First-principles data

Task: estimate the r2SCANh, of the electrons alone, at long wavelengths result for SnTi2O6 [P-31m, #162].
Answer: birefringence 0.244 and refractive index 2.289

Task: estimate the MPB, on r2SCAN with the gap of HSE06 result for alpha-SrSiO3 [C2/c].
Answer: shortest wavelength at which a waveguide's dispersion is anomalous 637 nm

Task: estimate the r2SCAN meta-GGA result for SnAl4O8 [C2/m, #12].
Answer: net moment 0.00 μB per atom

Q: What does r2SCAN meta-GGA give for the (041) surface plane of GaCa2N [Cmcm, #63]?
A: The work function is 2.86 eV.

Task: estimate the Meep, on r2SCAN result for La2Ca3Sb3O14 [C2/m, #12].
Answer: contrast of the mask's dense lines 99.5 % and mask's difference in best focus between two pitches 16.2 nm

Task: estimate the r2SCAN meta-GGA result for Y2CaO4 [Pnma, #62] (temperature: 300).
Answer: lattice thermal conductivity along c at 300 K by the Boltzmann equation in r2SCAN 2.18 W/(m K)

Task: estimate the strained cells' levels (r2SCAN, without spin-orbit coupling) result for AlGeTe3 [P-31m, #162].
Answer: electrons' deformation potential 2.9 eV

Task: estimate the r2SCAN meta-GGA result for the (100) surface plane of Ba2P2Se6 (barium hexaselenohypodiphosphate) [P2_1/c, #14].
Answer: surface energy 0.22 J/m²

Task: estimate the Boltzmann equation in r2SCAN result for Mn4CdSe8 [F-43m, #216] (temperature: 300).
Answer: mean width of the phonons, as a share of their frequency, in r2SCAN at 300 K 1.7 %

Task: estimate the r2SCAN meta-GGA result for Cu4CaAs3 [P4/mmm, #123].
Answer: net moment 0.00 μB per atom

Task: estimate the Boltzmann equation in r2SCAN+rVV10, with Ra's mass set to 87.6 result for Ra2MnS3 [Pnma] (temperature: 300, mass of: Ra, mass: 87.6) (remark: without scattering by spins).
Answer: mean lattice thermal conductivity at 300 K by the Boltzmann equation in r2SCAN, with one element's mass changed 2.59 W/(m K), lattice thermal conductivity in its best direction at 300 K by the Boltzmann equation in r2SCAN, with one element's mass changed 3.62 W/(m K), lattice thermal conductivity in its worst direction at 300 K by the Boltzmann equation in r2SCAN, with one element's mass changed 2.01 W/(m K), ratio of the best direction's lattice thermal conductivity to the worst's at 300 K by the Boltzmann equation in r2SCAN, with one element's mass changed 1.80, mean lattice thermal conductivity with one isotope of each element at 300 K by the Boltzmann equation in r2SCAN, with one element's mass changed 2.60 W/(m K) and lattice thermal conductivity along a at 300 K by the Boltzmann equation in r2SCAN, with one element's mass changed 2.15 W/(m K)

Task: estimate the r2SCAN+rVV10 result for the (10-11) surface plane of In5NaS8 [R-3m, #166].
Answer: surface energy 0.29 J/m²

Task: estimate the Boltzmann equation in r2SCAN result for trirutile magnesium bismuthate.
Answer: share of the lattice thermal conductivity that is tunnelling between modes at 300 K by the Boltzmann equation in r2SCAN 1.83 %, ratio of the best direction's lattice thermal conductivity to the worst's at 300 K by the Boltzmann equation in r2SCAN 1.04, lattice thermal conductivity in its worst direction at 300 K by the Boltzmann equation in r2SCAN 13.29 W/(m K), mean width of the phonons, as a share of their frequency, at 300 K by the Boltzmann equation in r2SCAN 1.21 % and mean lattice thermal conductivity in r2SCAN at 300 K 13.5 W/(m K)

Task: estimate the r2SCAN meta-GGA result for beta1-InMg3.
Answer: resistivity at 300 K of a square wire 8 nm wide in r2SCAN, with any correction for spin-orbit coupling 25.1 μΩ cm, Drude lifetime of the electrons at 300 K in r2SCAN, with any correction for spin-orbit coupling 12.5 fs, phonon-limited resistivity at 77 K by Ziman's formula in r2SCAN, with any correction for spin-orbit coupling 1.81 μΩ cm, plasma energy in r2SCAN, with any correction for spin-orbit coupling 6.10 eV, rise of the phonon-limited resistivity with temperature at 300 K in r2SCAN, with any correction for spin-orbit coupling 0.359 % per K and ratio of the highest to the lowest resistivity by direction 1.03

Task: estimate the r2SCAN+rVV10 result for the (021) surface plane of Zn2NI [Pnma, #62].
Answer: surface energy 0.75 J/m²

Q: What does r2SCAN+rVV10 give for InSiTe3 [P-31m, #162]?
A: The net moment is 0.00 μB per atom.

Task: estimate the r2SCAN+D4 result for AlSiTe [R-3m].
Answer: density 3.71 g/cm³ and energy above competing phases 2 meV/atom

Task: estimate the r2SCAN+DMFT at 600 K with a fixed double counting result for AlCoFe2 [F-43m, #216] (double counting: fixed, bands: r2scan, kelvin: 600).
Answer: resistivity's change with a tenth of the assumed scattering rate 1 %, paramagnet's power factor at 600 K by DMFT 1.3 μW/(cm K²) and paramagnet's electronic thermal conductivity at 600 K by DMFT 7.3 W/(m K)

Task: estimate the an optimally tuned hybrid (PBE-based) result for Lu2GeO5 [C2/c, #15].
Answer: tuned share of exact exchange at short range 29.5 % and spread of the Wannier function that it's tuned on 1.19 Å²

Q: What does vdW-DF-cx give for InGeTe3 [P-31m, #162]?
A: The energy of formation is -0.16 eV per atom.

Q: What does r2SCAN meta-GGA give for the (210) surface of Ca6TiO8 [Fm-3m]?
A: The surface energy is 1.22 J/m².

Q: What does r2SCAN meta-GGA give for Ba2CrNbO6 [P63/mmc]?
A: The bulk modulus is 149 GPa.

Task: estimate the DD-r2SCANH with spin-orbit coupling result for GaMg2LiSe4 [I-42m, #121].
Answer: excess of the least direct gap over the band gap by DD-r2SCANH 0.00 eV

Task: estimate the r2SCAN meta-GGA result for Al5RhPa [P4/mmm, #123].
Answer: energy of formation -0.57 eV per atom